crystal	case	functional	Bader charge on the adsorbate (net) [e]	change in surface work function after adsorption [eV]	highest harmonic vibrational frequency of the adsorbate [cm^-1]
atomic N coadsorbed with 1.7 preadsorbed C6H6 per nm² on Mo(110)	surface cell area 1.75 nm²	rev-vdW-DF2	-1.24	0.09	551